Simulation summary

At the r2SCAN with HSE06 band edges level, nickel at the germanium position in α-quartz germanium(IV) oxide (P3_121) (remark: such peaks were too low in GaN; this method missed its lab check on levels) shows a luminescence peak if a centre of charge 0 captures an electron radiatively of 2.18 eV.

At the r2SCAN on r2SCAN+rVV10 geometries level, an N atom (in C11H24N3Zr; bonded to 2 C and Zr) of reacted ZrCp(NMe2)3 (turned into C11H24N3Zr (with H from the slab, on Hf and O)) on hydroxylated monoclinic HfO2(001), with 7.6 bridging OH per nm² (coverage 0.95 per nm²) (remark: other products may be lower) shows a N Bader charge (ground state) of -1.29 e, a Bader charge on N in the core-hole state, including the charge of the hole of -1.20 e and an adsorbate Bader electron gain in the core-hole state (overstates charge transfer) of 0.22.

According to r²SCAN, nitrogen at the oxygen position adjacent to magnesium at the zirconium position in monoclinic zirconium(IV) oxide (P2_1/c) (charge +2, at a 3-fold site of O, C1 symmetry, local vibrational mode: the highest of 2, mainly a stretch of O-N) has a kinetic energy distribution (KED) fraction for the N atom in the defect of 0.53, a fraction of the mode's kinetic energy on one O atom 1.31 Å from the defect N atom of 0.39 and a fraction of the mode's kinetic energy on one O atom 1.37 Å from the defect N atom of 0.08.

At the scalar-relativistic CCSD(T) level, an isolated pair of neutral Os and Ir atoms (lowest electronic state found, classical scattering by the repulsive part of the potential, by centre-of-mass energy) (remark: not checked against measurements) shows a momentum-transport cross section for collisions at 100 eV of 5.21 Å² and a momentum-transport cross section for collisions at 300 eV of 3.62 Å².

According to transition-state theory on RPBE//r2SCAN+rVV10, the reaction O-GeCl3* + NH3 → O-GeCl2(NH2)* + HCl (co-reactant's ligand exchange; following O-H* + GeCl4 → O-GeCl3* + HCl; the grafted Ge is bonded to one O of the surface) on hydroxylated α-cristobalite SiO2(101) (single silanols, 4.9 OH/nm²) (cell area 1.63 nm²) (remark: r2SCAN+rVV10 missed its lab check on barriers) has a log10 of the barrier-crossing rate in s⁻¹ per vacant site from the gas phase at 100 °C and 1 Torr of -3.2, a log10 of the barrier-crossing rate in s⁻¹ per vacant site from the gas phase at 200 °C and 1 Torr of -2.3, a log10 of the barrier-crossing rate in s⁻¹ per vacant site from the gas phase at 300 °C and 1 Torr of -1.7, a log10 of the barrier-crossing rate in s⁻¹ per vacant site from the gas phase at 400 °C and 1 Torr of -1.3, a log10 of the rate constant (s⁻¹) for reaction from the adsorbed state at 100 °C of 5.8 and a log10 of the rate constant (s⁻¹) for reaction from the adsorbed state at 200 °C of 7.2.

According to HSE, yttrium at the aluminum position adjacent to gallium at the aluminum position in sapphire (aluminum(III) oxide) (charge -1, spin 1/2, about C1 symmetry, nucleus: O with 3 Al at 1.82 to 2.01 Å, 2.27 Å from the atom with the most spin) (remark: this charge is never the stable one) has a principal component of A(¹⁷O) with the smallest absolute value of -70.2 MHz, a ¹⁷O principal hyperfine coupling constant (middle by magnitude) of -70.4 MHz, a ¹⁷O principal hyperfine coupling constant (largest in magnitude) of -96.0 MHz and a core contribution to the ¹⁷O Fermi contact term of 5.73 MHz.

According to HSE06 on r2SCAN geometries, an O atom (bonded to 3 Ga at 1.86 to 1.94 Å) in amorphous In-Ga-Zn oxide (In:Ga:Zn = 1:4:1) (defect-free, quenched sample 6) (remark: such values missed their lab check; a learned potential made the glass) has a ¹⁷O NMR quadrupolar coupling parameter C_Q of 6.18 MHz.

At the HSE level, interstitial H near the interface of ZrO2/SiO2 on Si(001) (0.7 Å into the amorphous SiO2 from interface 2, the first interface of SiO2 with ZrO2, bonded to 1 O at charge +1, bonded to 1 Si at charge -1) (remark: one site in one model; its depth differs with its charge) shows a total spin magnetic moment (q = -1) of 0.00 μB, a length of the shortest bond formed by the H atom, with Si, charge state -1 of 1.465 Å and an atomic charge of H in the intrinsic atomic orbital basis, charge state -1 of -0.19 e.

According to harmonic transition-state theory on RPBE//rev-vdW-DF2, adsorbed SiCl2N(CH3)2 splitting into adsorbed N(CH3)2 and SiCl2 on tetragonal MoSi2(110) with Mo/Si termination has a lg(k_fwd/s⁻¹) at 200 °C of 3.2, a lg(k_fwd/s⁻¹) at 300 °C of 5.0, a lg(k_fwd/s⁻¹) at 400 °C of 6.2 and a log₁₀(k_−1/s⁻¹), reverse step, per site with θ = 1 for each reacting adsorbate, T = 300 °C of 5.3.

According to r²SCAN, interstitial H in amorphous SnO2 (156-atom sample no. 5) (remark: a learned potential made the glass; not checked against measurements) has a mean energy over all O sites relative to the most stable form found, charge +1 of 0.85 eV and a SD of the energy over all O sites, q = +1 of 0.43 eV.

At the HSE06 on r2SCAN geometries level, an O atom (bonded to 3 In and 1 Ga at 1.92 to 2.29 Å) in amorphous In-Ga oxide (In:Ga = 2:1) (defect-free, quenched sample 5) (remark: such values missed their lab check; a learned potential made the glass) shows a ¹⁷O NMR quadrupolar coupling parameter C_Q of -3.05 MHz.

According to HSEsol, lanthanum at the hafnium position adjacent to fluorine at the oxygen position in hafnon (hafnium(IV) silicate) (charge-state-specific ground-state geometry) (remark: not checked against measurements) has a lowest principal value of the force dipole tensor at defect charge q = 0 (positive when it dilates the crystal) of 23.8 eV, an intermediate principal elastic dipole component, charge 0 (sign convention: positive = expansive) of 25.5 eV and a P_1 in the 0 charge state (elastic dipole principal values ordered P_1 ≥ P_2 ≥ P_3, positive for dilatation of the crystal) of 28.2 eV.

According to r²SCAN, interstitial C in zinc-blende GaAs (F-43m) (charge 0, Cs but nearly C2v symmetry, atom: the defect's C, with 1 As and 2 Ga as neighbours) (remark: the ground state's spin is unsure) has a largest eigenvalue of the on-site force-constant matrix (all other atoms held fixed) of 24.0 eV/Å², an on-site force constant along the intermediate principal axis (all other atoms fixed) of 20.8 eV/Å² and an on-site force constant along the softest direction (all other atoms fixed) of 2.57 eV/Å².

At the rev-vdW-DF2 level, the reaction Ru(cymene)(chd)* → Ru(chd)* + cymene* on Ru(0001) precovered with 3.8 NH per nm² (1.59 nm² cell, chd: 1,3-cyclohexadiene, cymene: p-cymene) (remark: this method missed its lab check on clean surfaces' barriers; any barrier to entering the layer is left out; DFT didn't follow the whole path; the saddle is mainly another motion than the bond's breaking) shows an apparent activation barrier, referenced to the gas-phase reactant of -0.04 eV.

According to r²SCAN, a Ga vacancy with added 2 H near the interface of Al2O3 on As-terminated In0.5Ga0.5As(001) (interface 1 (Al2O3 on the upper As-terminated In0.5Ga0.5As(001) face), 5.4 Å into the In0.5Ga0.5As) (remark: one site in one model; the defect moves or rebonds away from this site; not checked against measurements) has a binding energy of 2 H relative to free atoms (positive = bound), in charge state +1 before and after of 4.67 eV, a binding energy of 2 H relative to free atoms (positive = bound), in charge state 0 before and after of 5.48 eV, a binding energy relative to 2 atomic H (positive if bound), E_F = 0 at the In0.5Ga0.5As VBM of 5.07 eV, a binding energy relative to 2 free H atoms (positive if bound), Fermi level at mid-gap of In0.5Ga0.5As of 5.26 eV and an E_b relative to 2 isolated H atoms (E_b > 0 if bound), E_F at the conduction band minimum of In0.5Ga0.5As of 5.45 eV.

At the LAK on r2SCAN geometries level, an O atom (bonded to 3 In and 1 Ga; 2.69 Å from the defect) at an O vacancy holding one H (charge -1; as H on metal; the missing O was bonded to 2 In and 1 Ga; nearest metals In at 1.9 Å, In at 2.1 Å, Ga at 2.4 Å, Ga at 3.3 Å and Ga at 3.4 Å) in amorphous 3:2:1 indium-gallium-zinc oxide (remark: such values missed their lab check; a learned potential made the glass; it may ionize in a larger cell; metals trap two of the electrons, and in HSE06 such forms are almost never as stable as charge +1) shows a ¹⁷O NMR quadrupolar coupling parameter C_Q of -1.45 MHz.

According to PBEsol on HSE06 geometries, vanadium at the silicon position in beta-trisilicon tetranitride (charge -1, spin 1, about Cs symmetry, nucleus: Si with 4 N at 1.69 to 1.75 Å, 3.16 Å from the atom with the most spin, mean of 2 alike) (remark: the isotropic part lacks core polarization) has a ²⁹Si a_iso of -18.1 MHz and an anisotropic part b of the silicon-29 hyperfine interaction (where A∥ = a + 2b) of -0.91 MHz.

According to rev-vdW-DF2, the surface reaction NbI5_ad → NbI4_ad + I_ad on Si-terminated NbSi2(10-12) in the presence of 9.8 coadsorbed H per nm² (supercell area of 1.53 nm²) (remark: the surface itself rearranges; the layer rearranges into a higher form than its reference, and a lower one may exist) has a Nb-I separation at the saddle point for the dissociating bond of 3.68 Å, a magnitude of the imaginary frequency at the transition state in the rigid-slab approximation of 54 cm⁻¹, a net Bader charge of the adsorbate at the transition state of -0.59 e and a ZPE correction to E_a,fwd of -0.01 eV.

According to HSE, Ga_Si defect near the interface between amorphous SiO2 and the amorphous InGaZnO4 beneath it (1.9 Å from interface 1 in a-SiO2, coordinated by 4 O) (remark: one site in one model; this method missed its lab check) has an ε(0/-1) − E_VBM, a-InGaZnO4 of 1.57 eV, a (0/-1) charge transition level below the CBM of amorphous InGaZnO4 of 1.05 eV, an ε(0/-1) − E_VBM, a-SiO2 of 2.08 eV and a (0/-1) charge transition level below the CBM of amorphous SiO2 of 5.40 eV.

At the r2SCAN+rVV10 level, the removal of one surface atom as NbF5(g) on initially bare Nb(110), after adsorbing 26.1 F per nm² (0.92 nm² cell) (remark: not checked against measurements; a rebuilt layer, which a real surface needn't reach; an upper bound) shows a removal energy at the easiest site found, with any ligands taken from the surface of 1.18 eV.

At the PBEsol on rescaled r2SCAN geometries level, a free-standing [100] NW (diameter 0.94 nm) of OsSi (osmium monosilicide) (Pm-3m) (16-atom Os8Si8 repeat unit) (remark: functionals differ widely on its moments; its moments gain little, and may vanish with more k-points) shows a density of states at the Fermi level of 0.709 states/(eV atom).

According to optB88-vdW//rev-vdW-DF2, the bond-breaking step MoCl4* → MoCl3* + Cl* on chlorine-precovered molybdenum (321), 7.2 Cl nm⁻² (supercell area of 1.11 nm²) (remark: the same calculation in rev-vdW-DF2 missed its lab check on clean surfaces' barriers; the layer rearranges into a higher form than its reference, and a lower one may exist; an adsorbed state may be short-lived; it may split as it lands; the saddle has no imaginary mode on a rigid slab; the saddle is mainly another motion than the bond's breaking) has a transition-state energy relative to the adsorbed reactant of 0.00 eV.

At the r2SCAN ΔSCF on r2SCAN+rVV10 geometries level, an O atom (bonded to C and Ti) of intact adsorbed Ti(OMe)4 on Ir(111), with a quarter layer of O in fcc hollows (2×2) (coverage 0.98 per nm²) (remark: not checked against measurements; a bond of the surface opens) shows a core-level O 1s binding-energy shift (relative to O bonded to C and Ti in gaseous Ti(OMe)4, after adding the adsorbate-free surface's work function) of 0.09 eV, an initial-state part of the O 1s shift (relative to O bonded to C and Ti in gaseous Ti(OMe)4, after adding the adsorbate-free surface's work function) of 1.84 eV and a final-state (screening) part of the O 1s shift (relative to O bonded to C and Ti in gaseous Ti(OMe)4, after adding the adsorbate-free surface's work function) of -1.75 eV.

At the HSE level, iridium at the cadmium position in zincblende cadmium monosulfide (F-43m) (remark: a charge may not be stable) shows a most positive stable charge state of 3 e.